{"formula": "hexagonal BN", "case": "Si_B–V_N complex, q=+1, S=1/2, approx. C2, expt. lattice", "xc": "HSE", "summed spin population Σρ(B) [electrons]": 0.67, "summed spin population Σρ(N) [electrons]": 0.16, "summed spin population Σρ(Si) [electrons]": 0.17}